Simulation summary

[PBEsol on HSE06 geometries] monoclinic hafnium dioxide, Sc substituting for Hf (Sc_{Hf}), charge 0, spin 1/2, about C1 symmetry, nucleus: O with 2 Hf at 2.14 to 2.23 Å and 1 Sc at 2.19 Å, with the most spin (remark: a lower, rearranged state exists): isotropic ¹⁷O hyperfine constant A_iso = -18.0 MHz, ¹⁷O dipolar hyperfine coupling T (A∥ = a_iso + 2T) = -71.4 MHz, ¹⁷O quadrupolar coupling constant CQ = -7.62 MHz, spin density integrated over the atom's Voronoi cell = 0.490 electrons
[DFT-HSE06] α-quartz silicon dioxide [No. 154], vacancy-C pair (V_{O}–C_{Si}), charge -1, spin 1/2, about C1 symmetry, nucleus: O with 2 Si at 1.60 to 1.62 Å, 2.81 Å from the atom with the most spin: isotropic ¹⁷O hyperfine constant A_iso = -10.9 MHz, ¹⁷O dipolar hyperfine coupling T (A∥ = a_iso + 2T) = -3.11 MHz, ¹⁷O quadrupolar coupling constant CQ = -5.03 MHz, asymmetry parameter of the electric-field-gradient (EFG) tensor = 0.34, spin density integrated over the atom's Voronoi cell = 0.020 electrons, l = 0 projected spin population in the atom's PAW sphere = 0.001 electrons
[DFT-HSE06] corundum (aluminium oxide), C substituting for O (C_{O}), charge 0, spin 1, about C2 symmetry, nucleus: O with 4 Al at 1.85 to 1.98 Å, 2.72 Å from the atom with the most spin, mean of 2 alike: isotropic ¹⁷O hyperfine constant A_iso = -5.31 MHz, ¹⁷O dipolar hyperfine coupling T (A∥ = a_iso + 2T) = -2.68 MHz, ¹⁷O quadrupolar coupling constant CQ = 2.58 MHz, asymmetry parameter of the electric-field-gradient (EFG) tensor = 0.33, spin density integrated over the atom's Voronoi cell = 0.030 electrons, l = 0 projected spin population in the atom's PAW sphere = 0.001 electrons
[DFT-HSE06] β-gallia [No. 12], Co substituting for Ga (Co_{Ga}), charge +1, spin 1/2, on the Ga site with 6 O at a mean 2.00 Å, about Cs symmetry, nucleus: O with 1 Co at 1.84 Å and 2 Ga at 1.88 Å, 1.84 Å from the atom with the most spin: isotropic ¹⁷O hyperfine constant A_iso = -8.59 MHz, ¹⁷O dipolar hyperfine coupling T (A∥ = a_iso + 2T) = -16.9 MHz, ¹⁷O quadrupolar coupling constant CQ = 6.37 MHz, asymmetry parameter of the electric-field-gradient (EFG) tensor = 0.83, spin density integrated over the atom's Voronoi cell = 0.064 electrons, l = 0 projected spin population in the atom's PAW sphere = 0.001 electrons
[DD-PBE0 on HSE06 geometries] sinoite (disilicon dinitride oxide), interstitial H atom (H_{i}), charge 0, spin 1/2, about Cs symmetry, nucleus: O with 2 Si at 1.62 Å, 2.34 Å from the atom with the most spin (remark: this charge is never the stable one): isotropic ¹⁷O hyperfine constant A_iso = -22.7 MHz, ¹⁷O dipolar hyperfine coupling T (A∥ = a_iso + 2T) = -5.28 MHz, ¹⁷O quadrupolar coupling constant CQ = -5.46 MHz, spin density integrated over the atom's Voronoi cell = 0.029 electrons
[DD-PBE0 on HSE06 geometries] IGZO [No. 10], Zn-Zn pair (Zn_{Ga}–Zn_{Ga}), Ga and Zn ordered in rows, charge -1, spin 1/2, about Cs symmetry, nucleus: O with 1 Zn at 1.98 Å and 3 In at 2.17 Å, 2.87 Å from the atom with the most spin: isotropic ¹⁷O hyperfine constant A_iso = -5.43 MHz, ¹⁷O dipolar hyperfine coupling T (A∥ = a_iso + 2T) = -5.88 MHz, ¹⁷O quadrupolar coupling constant CQ = -0.25 MHz, spin density integrated over the atom's Voronoi cell = 0.031 electrons
[DFT-HSE06] ordered Hf0.5Zr0.5O2 [No. 7], Al substituting for Zr (Al_{Zr}), polar orthorhombic phase, Hf and Zr in alternate (001) planes, charge 0, spin 1/2, about C1 symmetry, nucleus: O with 1 Al at 1.97 Å, 1 Hf at 2.35 Å and 1 Zr at 2.47 Å, with the most spin (remark: a lower, rearranged state exists): isotropic ¹⁷O hyperfine constant A_iso = -50.8 MHz, ¹⁷O dipolar hyperfine coupling T (A∥ = a_iso + 2T) = -124 MHz, ¹⁷O quadrupolar coupling constant CQ = -13.4 MHz, asymmetry parameter of the electric-field-gradient (EFG) tensor = 0.31, spin density integrated over the atom's Voronoi cell = 0.826 electrons, l = 0 projected spin population in the atom's PAW sphere = 0.012 electrons
[DD-PBE0 on HSE06 geometries] bixbyite indium sesquioxide, Ni substituting for In (Ni_{In}), charge 0, spin 1/2, on the In site with 6 O at a mean 2.18 Å, about Ci symmetry, nucleus: O with 1 Ni at 1.96 Å and 3 In at 2.20 to 2.27 Å, 1.96 Å from the atom with the most spin, mean of 2 alike: isotropic ¹⁷O hyperfine constant A_iso = -8.57 MHz, ¹⁷O dipolar hyperfine coupling T (A∥ = a_iso + 2T) = 4.82 MHz, ¹⁷O quadrupolar coupling constant CQ = -4.65 MHz, spin density integrated over the atom's Voronoi cell = -0.038 electrons